crystal; space group; system; method; remark; result
ordered Mg0.25Zn0.75Se; P-43m, No. 215; Re_Zn, an ordered alloy; r2SCAN meta-GGA; this charge state isn't settled; "distance from the Re atom to its nearest neighbour, Se (charge +1) 2.44 Å; displacement of the Re atom from the lattice site (charge +1) 0.01 Å"
SiO2/Si3N4; -; "N atom (bonded to 3 Si at 1.71 to 2.06 Å; 3.2 Å from the defect's centre; 3.2 Å into the amorphous Si3N4 from the interface) at an O vacancy (charge -1; spin moment 1 μB; 0.3 Å into the amorphous Si3N4 from the interface) in a stack"; PBEsol ΔSCF on HSE06 geometries; "atoms' shifts narrowly missed their lab check; one small model of the interface; the carrier is trapped on other atoms nearby"; "initial-state part of the N 1s shift (relative to the mean line inside the amorphous Si3N4 without the defect) -0.68 eV; final-state (screening) part of the N 1s shift (relative to the mean line inside the amorphous Si3N4 without the defect) -0.35 eV"
amorphous In-Zn-O with In:Zn = 5:1; -; "In atom (with a share of the trapped electrons; neighbours O at 2.10, 2.13 and 2.21 Å; nearest metal Zn at 3.01 Å; 2.43 Å from the defect) at interstitial H (charge -1; as a hydroxyl; nearest metals In at 2.4 Å, In at 2.7 Å, In at 2.8 Å, In at 2.8 Å and Zn at 3.2 Å)"; r2SCAN meta-GGA; "such values missed their lab check, which had only other elements; a learned potential made the glass; it may ionize in a larger cell; metals trap two of the electrons, and in HSE06 such forms are almost never as stable as charge +1; includes a lasting rearrangement of the glass"; "quadrupole coupling C_Q of ¹¹⁵In -304 MHz; field-gradient asymmetry η 0.79"
chlorinated monoclinic HfO2(-111) with 2.3 terminal and 6.9 bridging Cl per nm²; -; recoil ejection of O from the surface, kick along the outward normal to the O atom, which has 4 O-Hf bonds to the surface and lies 3.14 Å below the highest atom, 1.31 nm² cell at 0 K, one trajectory after a recoil of 13.65 eV; r2SCAN molecular dynamics; -; force pulling the O back (at 96.44 fs) 0.08 eV/Å
clean Co(0001) surface; -; C atom (bonded to 3 H and Ga, and to Co of the surface) of intact adsorbed GaMe3, coverage 1.19 per nm²; RPBE ΔSCF on r2SCAN+rVV10 geometries; "its lab check passed, but had no case like this; at best metastable, as a reacted form is lower"; core-level C 1s binding energy (from the Fermi level, calibrated to one measured line) 283.09 eV
TiC; Fm-3m, No. 225; V_Ti–I complex, I next to 6 C; r2SCAN meta-GGA; -; "shortest I-C distance 2.21 Å; distance of I from the nearest ideal Ti site (a vacated one) 0.00 Å"
Co substituting for Ru at the coincidence interface of RuAl(110) with Ta-terminated WC-type TaN(0001); -; one solute atom per 1.51 nm², matched at 6:10 surface cells, rotated by 24.7°, TaN strained by 1.6% and -0.5%; r2SCAN meta-GGA; "not checked against measurements; an idealized interface, with no sites tried inside the TaN"; segregation energy from a substitutional site in bulk RuAl (negative if bound) (most stable site) -0.04 eV
the aqueous cleavage of the Hf-O bond of Hf(OH)3-OHf(OH)3 (a cluster model of HfO2) by HF2⁻; -; 4 further explicit waters, etchant at 1 mol/L, a path on which the metal first binds the new group; r2SCAN-D4/SMD//B3LYP-D4; "this method missed its lab check; the metal has fewer neighbors than in many solids, so may react far more easily than its film; the metal may hold too few waters; ωB97M-V's barriers on metals are below measured ones; forms with a further bridge, which can be much lower, were left out"; "Gibbs energy barrier at 25 °C (largest rise from the reactants or any minimum reached first) 49.9 kJ/mol; log10 of the Eyring rate per bond in s⁻¹ (25 °C, 1 mol/L of etchant) 4.1"
Ni2Si; Pnma, No. 62; Al_Ni, the lowest of the inequivalent sites; PBEsol on r2SCAN geometries; not checked against measurements; solution energy (against bulk Al and bulk Ni) 0.85 eV
gas-phase proton-transfer reaction MoO2I2 + H2O2 → MoO2(OOH)I + HI; -; -; transition-state theory with Eckart tunneling on ωB97M-V//ωB97X-D3(BJ); this method missed its lab check on rates; "log10 of the rate constant in cm³ molecule⁻¹ s⁻¹ (100 °C, high-pressure limit) -21.0; log10 of the rate constant in cm³ molecule⁻¹ s⁻¹ (200 °C, high-pressure limit) -19.7; log10 of the rate constant in cm³ molecule⁻¹ s⁻¹ (300 °C, high-pressure limit) -18.9; log10 of the rate constant in cm³ molecule⁻¹ s⁻¹ (400 °C, high-pressure limit) -18.2"
cyclo[CH(SiI)CHCHCHCH]* splitting into cyclo[CH(Si)CHCHCHCH]* and I* on Si-terminated C49-TiSi2 (021) (lattice axes a < c < b); -; -; harmonic transition-state theory on r2SCAN+rVV10//rev-vdW-DF2; "the same calculation in rev-vdW-DF2 missed its lab check on barriers; the barrier may be too low, as DFT didn't follow the whole path"; "log10 of the forward rate constant in s⁻¹ (200 °C) 7.4; log10 of the forward rate constant in s⁻¹ (300 °C) 8.3; log10 of the forward rate constant in s⁻¹ (400 °C) 8.9; log10 of the backward rate constant in s⁻¹ (300 °C, per site at unit coverages) 3.3"
reaction Ru(C6H6)(chd)* → Ru(cyclo[CH2CHCHCHCHCH])(C6H6)* + H* on Al-terminated RuAl(100) precovered with 1.2 chd per nm²; -; 1.61 nm² cell, chd: 1,3-cyclohexadiene; harmonic transition-state theory on rev-vdW-DF2; "this method missed its lab check on clean surfaces' barriers; may be too fast, as any rise to the separated fragments isn't counted"; "log10 of the forward rate constant in s⁻¹ (200 °C) -0.4; log10 of the forward rate constant in s⁻¹ (300 °C) 1.8; log10 of the forward rate constant in s⁻¹ (400 °C) 3.4; log10 of the reaction probability per collision from the gas (300 °C, if the layer doesn't block it) -9.0"